Simulation summary

Crystal & Space group & Case & Theory & κ$_L$ along a in a single 100 nm grain [W m⁻¹ K⁻¹] & κ$_L$ along b in a single 100 nm grain [W m⁻¹ K⁻¹] & κ$_L$ ∥ c (within one 100 nm grain) [W m⁻¹ K⁻¹] \\
\hline
CeCs$_2$Br$_4$Cl$_2$ & C2/m & at 300 K & r2SCAN+rVV10 & 0.33 & 0.33 & 0.28 \\